Task: estimate the DFT (r2SCAN) result for ordered Ta0.5Nb0.5N (Fmmm).
Answer: average bond length from Ta to its 4 closest atoms 2.103 Å